DFT results

compound & space group & theory & G [GPa] & tensile modulus [GPa] & lateral contraction ratio ν & theoretical density [g cm⁻³] & incompressibility K [GPa] & universal anisotropy index (5G_V/G$_{R}$ + K$_{V}$/K$_{R}$ − 6) \\
\hline
MgZrRhGa & F-43m & r2SCAN & 39.9 & 108 & 0.36 & 7.04 & 124 & 1.5 \\